Simulation summary

r2SCAN+rVV10 gives KNb3Cl8 (#156) a V/N of 25.8 Å³ per atom. DFT-r2SCAN gives UB6O12 (#148) a V/N of 11.5 Å³ per atom. DFT-r2SCAN predicts that Zr2Ge3 (#59) has a V/N of 18.5 Å³ per atom. DFT-r2SCAN predicts that Zn(IO3)2 (zinc iodate) (#205) has a V/N of 16.9 Å³ per atom. DFT-r2SCAN gives TiTaN2 (#8) a V/N of 10.8 Å³ per atom. r2SCAN+U gives RbBaPbF5 (#9) a V/N of 21.8 Å³ per atom. DFT-r2SCAN gives HfSeS (#156) a V/N of 25.1 Å³ per atom. r2SCANh gives Zn2Ta2O7 (#15) a V/N of 12.5 Å³ per atom.